First-principles data

Calculations on an Al4AuSc5(110) slab [No. 123] (slab thickness = 7.1 Å) with PBEsol yield a D(E) averaged from about 0.2 eV below to about 0.2 eV above EF of 1.057 states/eV per atom.

With r2SCAN, we obtain for La5P4S [No. 139] a D(E) averaged from about 0.2 eV below to about 0.2 eV above EF of 0.216 states/eV per atom.

Calculations on an AlLa2Si(110) slab [No. 11] (slab thickness = 10.0 Å) with PBEsol yield a D(E) averaged from about 0.2 eV below to about 0.2 eV above EF of 0.744 states/eV per atom.

With r2SCAN, we obtain for the (10-10) surface of Fe2Co3Ge [P-3m1] (3.4 Å film) (remark: doubtful) a D(E) averaged from about 0.2 eV below to about 0.2 eV above EF of 0.733 states/eV per atom and a spin polarization ratio near the Fermi energy of -21.22 %.

With LDA, we obtain for Au6In2Pd [No. 12] a D(E) averaged from about 0.2 eV below to about 0.2 eV above EF of 0.288 states/eV per atom.

Calculations on a C5Hf4Ti(100) slab [No. 87] (slab thickness = 3.6 Å) with r2SCAN (remark: doubtful) yield a D(E) averaged from about 0.2 eV below to about 0.2 eV above EF of 0.227 states/eV per atom.

With LDA, we obtain for an IrSnU(10-10) slab [No. 189] (slab thickness = 18.9 Å) a D(E) averaged from about 0.2 eV below to about 0.2 eV above EF of 2.159 states/eV per atom, a spin polarization ratio near the Fermi energy of 82.39 % and a maximum site-projected spin moment of 2.030 μ_B.

Calculations on a Hf2N4Sc3(001) slab [No. 12] (slab thickness = 13.4 Å) with r2SCAN yield a D(E) averaged from about 0.2 eV below to about 0.2 eV above EF of 0.448 states/eV per atom.

Calculations on a MgS3Y2(001) slab [No. 139] (slab thickness = 8.2 Å) with vdW-DF3-opt2 yield a D(E) averaged from about 0.2 eV below to about 0.2 eV above EF of 0.556 states/eV per atom.

Calculations on BaSrAl2 [Cmcm] with mBEEF yield a D(E) averaged from about 0.2 eV below to about 0.2 eV above EF of 0.444 states/eV per atom.

With PBEsol, we obtain for a GeMoPt2Si2(010) slab [No. 26] (slab thickness = 9.3 Å) a D(E) averaged from about 0.2 eV below to about 0.2 eV above EF of 0.526 states/eV per atom.

With PBEsol, we obtain for the (100) surface of Pt2ZnGa2 [P4/mbm] (13.9 Å film) a D(E) averaged from about 0.2 eV below to about 0.2 eV above EF of 0.366 states/eV per atom.

With r²SCAN+D3(BJ), we obtain for an AlCa2Ga3(010) slab [No. 8] (slab thickness = 6.7 Å) (remark: doubtful) a D(E) averaged from about 0.2 eV below to about 0.2 eV above EF of 0.486 states/eV per atom.

With r2SCAN, we obtain for NbNiSi2 [No. 129] a D(E) averaged from about 0.2 eV below to about 0.2 eV above EF of 0.403 states/eV per atom, a spin polarization ratio near the Fermi energy of -24.31 % and a maximum site-projected spin moment of 0.403 μ_B.

Calculations on a slab model of the (110) surface of Al5Fe4Ir (roughly 8 Å in thickness, outermost Al sites occupied by In) with PBEsol yield a D(E) averaged from about 0.2 eV below to about 0.2 eV above EF of 0.837 states/eV per atom, a spin polarization ratio near the Fermi energy of -31.06 % and a maximum site-projected spin moment of 2.119 μ_B.

With WC, we obtain for an AlSiY(110) slab [No. 109] (slab thickness = 7.2 Å) a D(E) averaged from about 0.2 eV below to about 0.2 eV above EF of 0.462 states/eV per atom.

With PBEsol, we obtain for an InMgN2Ti4(11-20) slab [No. 187] (slab thickness = 7.6 Å) a D(E) averaged from about 0.2 eV below to about 0.2 eV above EF of 0.779 states/eV per atom.

With PBEsol, we obtain for the (100) surface of UAsTe [P4/nmm] (8.1 Å film) a D(E) averaged from about 0.2 eV below to about 0.2 eV above EF of 2.386 states/eV per atom, a spin polarization ratio near the Fermi energy of 99.27 % and a maximum site-projected spin moment of 1.922 μ_B.

With PBEsol, we obtain for a CoNi2PtSi5(11-20) slab [No. 156] (slab thickness = 7.5 Å) a D(E) averaged from about 0.2 eV below to about 0.2 eV above EF of 0.490 states/eV per atom.

With PBEsol, we obtain for the (010) surface of Nb8Ir [Fmmm] (9.7 Å film) a D(E) averaged from about 0.2 eV below to about 0.2 eV above EF of 1.031 states/eV per atom.

Calculations on the (001) surface of CaLa2Zn [Immm] (12.3 Å film) with N12 yield a D(E) averaged from about 0.2 eV below to about 0.2 eV above EF of 1.874 states/eV per atom.

Calculations on TiSe2 [R-3m] with HISS+SOC yield a D(E) averaged from about 0.2 eV below to about 0.2 eV above EF of 0.059 states/eV per atom.

Calculations on a slab model of the (100) surface of GaPd2Y (roughly 7 Å in thickness, outermost Ga sites occupied by Si) with HSE06 (remark: doubtful: the average over energy may be far from the value at the Fermi level itself, and can even change the other way) yield a D(E) averaged from about 0.2 eV below to about 0.2 eV above EF of 0.430 states/eV per atom.

Calculations on a sheet of SnTiNb2S8 [Cm] (2 layers) with HSE06+D3(BJ) yield a D(E) averaged from about 0.2 eV below to about 0.2 eV above EF of 0.264 states/eV per atom.

With LDA, we obtain for Mo2NbTa [No. 123] a D(E) averaged from about 0.2 eV below to about 0.2 eV above EF of 0.602 states/eV per atom and a mean magnitude of the group velocity on the Fermi surface of 7.349 10⁵ m/s.

With PBEsol, we obtain for a KP2Rh2(101) slab [No. 139] (slab thickness = 11.1 Å) a D(E) averaged from about 0.2 eV below to about 0.2 eV above EF of 0.491 states/eV per atom.

Calculations on the (100) surface of ZrTiSi [P4/nmm] (7.5 Å film) with r2SCAN yield a D(E) averaged from about 0.2 eV below to about 0.2 eV above EF of 1.130 states/eV per atom.

Calculations on a PtTe(101) slab [No. 131] (slab thickness = 13.6 Å) with LDA (remark: doubtful) yield a D(E) averaged from about 0.2 eV below to about 0.2 eV above EF of 0.111 states/eV per atom.

Calculations on the (100) surface of SrCuZn3 [Cmcm] (6.0 Å film) with r2SCAN yield a D(E) averaged from about 0.2 eV below to about 0.2 eV above EF of 0.467 states/eV per atom.

Calculations on an AuCZr2(001) slab [No. 63] (slab thickness = 7.0 Å) with r2SCAN yield a D(E) averaged from about 0.2 eV below to about 0.2 eV above EF of 0.844 states/eV per atom.

Calculations on a PPd2(311) slab [No. 225] (slab thickness = 8.5 Å) with r2SCAN yield a D(E) averaged from about 0.2 eV below to about 0.2 eV above EF of 0.646 states/eV per atom.

Calculations on a CaHf2Ir2(100) slab [No. 139] (slab thickness = 8.8 Å) with EV93 yield a D(E) averaged from about 0.2 eV below to about 0.2 eV above EF of 0.821 states/eV per atom.